transition-state theory on HSE06-D3(BJ)//r²SCAN+rVV10 gives the reaction O-H* + SiH2I2 → O-SiHI2* + H2 (first ligand exchange) on OH-terminated amorphous SiO2 (4.1 OH nm⁻²) (periodic cell with a 1.45 nm² cross section) (remark: r2SCAN+rVV10 missed its lab check on barriers; a lower path may exist; one patch of a glass that a learned potential made) a log10 reaction rate (s⁻¹ per free site, from the gas, 1 Torr, 200 °C) of -5.1, a log10 reaction rate (s⁻¹ per free site, from the gas, 1 Torr, 300 °C) of -4.2, a log10 reaction rate (s⁻¹ per free site, from the gas, 1 Torr, 400 °C) of -3.6, a log10(kf/s⁻¹) at 100 °C starting from the adsorbed pre-reaction complex of -6.5, a log10(kf/s⁻¹) at 200 °C starting from the adsorbed pre-reaction complex of -2.7 and a log10(kf/s⁻¹) at 300 °C starting from the adsorbed pre-reaction complex of -0.3.

transition-state theory on rev-vdW-DF2//r²SCAN+rVV10 gives the etch step (*Si)2(*SiH)SiF + HF(g) → (*Si)(*SiH)SiF2 + *SiH (HF breaking the Si-Si back bond; doped with As; As in place of a subsurface Si, two bonds from the site) on hydrogen-passivated Si(100)-2×1 surface with one hydrogen atom on each dimer atom (periodic slab with a lateral area of 1.18 nm²) (remark: r2SCAN+rVV10 missed its lab check on barriers; a lower path may exist; a state is metallic, and so sensitive to the k-mesh; for very heavy doping, and the dopant's effect is uncertain by about 0.1 eV) a log10 reaction rate (s⁻¹ per free site, from gas, 1 Torr, 25 °C) of -15.1, a log10 reaction rate (s⁻¹ per free site, from gas, 1 Torr, 250 °C) of -7.3, a log10 reaction rate (s⁻¹ per free site, from gas, 1 Torr, 600 °C) of -3.0, a log₁₀[k(25 °C)/s⁻¹] for reaction from the adsorbed complex of -11.2, a log₁₀[k(250 °C)/s⁻¹] for reaction from the adsorbed complex of -1.1 and a log₁₀[k(600 °C)/s⁻¹] for reaction from the adsorbed complex of 4.3.